KNi₂CoO₆ (C2/m) by r²SCAN+U -> lowest directional κL at 300 K (r²SCAN+U) 2.14 W/m-K, κL,max/κL,min (r2SCAN+U, 300 K) 25.7, mean fractional phonon linewidth ⟨Γ/ω⟩ at T = 300 K from r²SCAN+U 0.7 %, relative weight of four-phonon processes in the scattering of heat-conducting phonons at 300 K (r2SCAN+U Boltzmann transport) 9 %, maximum directional κL at 300 K from the r2SCAN+U phonon Boltzmann transport equation 55.02 W/m-K, Λ50 (r2SCAN+U phonon BTE, 300 K) 39.4 nm